First-principles data

monolayer SnSe in the SnS structure, at +2% strain along the zigzag axis with the other axis held, uniform polarization reversal at fixed lattice, s is the path length over all atoms / r²SCAN+rVV10 (remark: not checked against measurements) / energy at reaction coordinate s = 0.1 Å with respect to the initial structure 8.7 meV per 4-atom cell / energy at reaction coordinate s = 0.19 Å with respect to the initial structure 27.9 meV per 4-atom cell / energy at reaction coordinate s = 0.3 Å with respect to the initial structure 48.9 meV per 4-atom cell / energy at reaction coordinate s = 0.42 Å with respect to the initial structure 60.4 meV per 4-atom cell / energy at reaction coordinate s = 0.52 Å with respect to the initial structure 61.1 meV per 4-atom cell